Computed values

clean (010) facet of α-MoO₃, etch step F2(g) → F (near the surface, with no covalent bond to it) + F (on 1 Mo) (F2 breaking its F-F bond), cell area 1.29 nm²; r2SCAN+rVV10 (remark: the slab may be too thin); r‡(F-F), bond cleaved in the reaction 1.71 Å; ν_imag of the transition state (lower bound) 314 cm-1